formula, symmetry, case, functional, DOS at E_F [states/(eV atom)]
cubic aluminium, "Fm-3m, cubic", "random substitution of aluminum by magnesium, N_defects/N_sites = 25.0/100", DFT (PBEsol), 0.41